r2SCAN with a full core hole predicts that an O atom (of a hydroxyl; neighbours In at 2.13 Å (which has 5 O), In at 2.14 Å (6 O); H at 0.977 Å; 0.98 Å from the defect) at interstitial H (charge +1; as a hydroxyl; nearest metals In at 2.6 Å, In at 2.8 Å, In at 2.8 Å, Ga at 3.3 Å and In at 3.6 Å) in In-Ga-O in the amorphous phase (In:Ga at. ratio 2:1) (convolved with a 1 eV broadening function, energies calibrated on the observed peak of ZnO) (remark: such values missed their lab check; a learned potential made the glass) has an O K-edge XAS peak position (5th of 5 peaks) of 547.2 eV. r2SCAN with half a core hole gives an O atom (neighbours Ga at 1.84 Å (which has 4 O), Ga at 1.90 Å (5 O), In at 2.11 Å (5 O); 2.9 Å from the defect) at an O vacancy (charge +2; the missing O was bonded to 2 Ga and 1 Zn; nearest metals Ga at 1.9 Å, Zn at 2.6 Å, Ga at 2.6 Å, Ga at 3.3 Å and Zn at 3.4 Å) in amorphous In-Ga-Zn-O (In:Ga:Zn = 1:3:2) (convolved with a 1 eV broadening function, energies calibrated on the observed peak of ZnO) (remark: such values missed their lab check; a learned potential made the glass) an O K-edge XAS peak position (5th of 5 peaks) of 544.4 eV. r2SCAN with half a core hole predicts that an O atom (neighbours In at 2.05 Å (which has 6 O), In at 2.10 Å (5 O), In at 2.10 Å (5 O); 2.07 Å from the defect) at an O vacancy (charge +2; the missing O was bonded to 3 In; nearest metals In at 1.8 Å, In at 2.4 Å, In at 2.5 Å, In at 3.2 Å and In at 3.3 Å) in amorphous In-Ga-Zn-O (In:Ga:Zn = 10:1:1) (convolved with a 1 eV broadening function, energies calibrated on the observed peak of ZnO) (remark: such values missed their lab check; a learned potential made the glass) has an O K-edge XAS peak position (5th of 5 peaks) of 545.5 eV. LAK with a full core hole on r2SCAN geometries predicts that an O atom (neighbours Zn at 2.07 Å (which has 4 O), Zn at 2.07 Å (4 O), In at 2.10 Å (5 O), In at 2.11 Å (6 O)) in In-Zn-O in the amorphous phase (In:Zn at. ratio 2:1) (defect-free, melt-quenched sample 2, broadened by 1 eV, energy scale aligned to the experimental peak of ZnO) (remark: such values missed their lab check; a learned potential made the glass) has an O K-edge XAS peak position (5th of 5 peaks) of 544.4 eV.